Calculated properties

Crystal, Space group, System, Functional, Result
CuSbCl4, C2/m, -, PBE, electron effective mass 0.71 m_e
Co6GeSi5, Pmm2, -, PBEsol, density of states within about 0.4 eV of the Fermi level 0.695 states/eV per atom; spin polarisation near the Fermi level -5.71 %; largest spin moment on one atom 0.417 μB
SnS2, -, "two-dimensional crystal, biaxially strained in plane by +1.5%", HSE06@PBE, calculated smallest direct gap 2.590 eV
CrKSb4, Pnma, -, PBE, magnetic moment 0.48 μB/atom